DFT results

Q: What does SevenNet-l3i5 (machine-learned potential) give for gallium on the tin site (GaSn) in SnSi3CGe3 in R3m, no. 160 (1 in 4)?
A: The substitution energy E_sub is -0.19 eV.

Task: estimate the TM result for tin on the magnesium site (SnMg) in Al4YMg in P-3m1, no. 164 (1 in 6).
Answer: substitution energy E_sub 0.12 eV